{"compound": "triclinic Cs3NiO6", "space_group": "P-1", "method": "r2SCAN+U", "theoretical direct gap E_g^dir [eV]": 0.52}
{"compound": "monoclinic ordered In0.2Al0.8P", "space_group": "C2", "method": "r2SCANh", "formation energy from the elements [eV/atom]": -0.7}
{"compound": "triclinic Ni3Ca2F12", "space_group": "P1", "method": "r2SCAN+U", "net magnetization [μ_B/atom]": 0.0}
{"compound": "hexagonal VKF3", "space_group": "P63/mmc", "method": "r2SCAN+U", "maximum on-site magnetic moment [μB]": 2.20, "μ_0M [T]": 0.00, "energy by which FM order is favored over the best competing order [meV per magnetic atom]": -95.8}